Simulation summary

Within HSE06//r²SCAN+rVV10, the reaction H(surface) + 1/2 Cl2(g) → Cl(surface) + 1/2 H2(g) on Si(100)-(2×1), with one H on each dimer atom, after replacing 0.8 H per nm² by Cl (1.18 nm² cell) (remark: r2SCAN+rVV10 missed its lab check on metals) is found to have an average reaction energy from zero to this coverage of -1.64 eV. The reaction 1/2 H2(g) → H(surface) on initially unpassivated copper (111) surface with hydrogen adsorbed to an areal density of 9.1 atoms/nm² (0.66 nm² cell) was studied in r²SCAN+rVV10 (remark: this method missed its lab check), where its average reaction energy from zero to this coverage equals -0.36 eV and its average ΔE of reaction over the coverage range from 6.1 per nm² to the present coverage equals -0.34 eV. The reaction N(surface) + 3 HF(g) → 3 F(surface) + NH3(g) on rearranged form of amorphous Si3N4 with F and NH, after replacing 2.6 N per nm² by 3 F each (1.16 nm² cell) was studied in rev-vdW-DF2//r²SCAN+rVV10 (remark: not checked against measurements; a rebuilt layer, which a real surface needn't reach; its edge-sharing tetrahedra may be unusually reactive; one patch of a glass that a learned potential made), where its average reaction energy from zero to this coverage equals -3.82 eV and its average ΔE of reaction over the coverage range from 1.7 per nm² to the present coverage equals -3.52 eV.